Calculated properties

At the r2SCAN meta-GGA level, ScTiNbB6 (space group P6mm) shows a volumetric mass density of 5.03 g cm⁻³, a formation energy with respect to competing phases of 37 meV atom⁻¹, an energy of cohesion of 6.77 eV per atom and a Fermi-level density of states of 0.14 per eV per atom.

At the r2SCAN meta-GGA level, Ga5Al7O17 (space group No. 8) shows a volumetric mass density of 4.17 g cm⁻³, a formation energy with respect to competing phases of 46 meV atom⁻¹ and an energy of cohesion of 5.76 eV per atom.